First-principles data

Within r2SCAN molecular dynamics, the recoil ejection of F from the surface of F-substituted H:Si(100)-(2×1) (0.8 F/nm² replacing H, originally one H per dimer atom) (kick along the outward normal to the F atom, which has 1 F-Si bond to the surface and is outermost, 1.18 nm² cell at 0 K, one trajectory after a recoil of 6.766 eV) is found to have a gain in potential energy (at 6.78 fs) of 1.53 eV, a gain in potential energy (at 14.87 fs) of 3.15 eV, a gain in potential energy (at 23.87 fs) of 4.23 eV, a gain in potential energy (at 35.87 fs) of 5.06 eV, a gain in potential energy (at 49.37 fs) of 5.51 eV and a gain in potential energy (at 65.87 fs) of 5.60 eV.

Within r2SCAN molecular dynamics, one impact of a neutral 35 eV Ar atom on rearranged form of amorphous SiO2 with F (incident along the normal, aimed at a point 0.1 Å from the middle of the widest gap between the top atoms, on a line that passes 1.84 Å from F 0.5 Å below the top and 1.56 Å from O 1.2 Å below the top, slab at 0 K, depths below the host's highest atom, negative above it) (remark: the total energy wasn't well conserved; one trajectory, not a mean; a learned potential made the glass) is found to have a gain in potential energy (at 33 fs) of 3.96 eV, a gain in potential energy (at 38.9 fs) of 7.89 eV, a gain in potential energy (at 48.6 fs) of 17.02 eV, a gain in potential energy (at 76.9 fs) of 20.07 eV, a gain in potential energy (at 207.7 fs) of 17.91 eV and a gain in potential energy (at 318.2 fs) of 14.34 eV.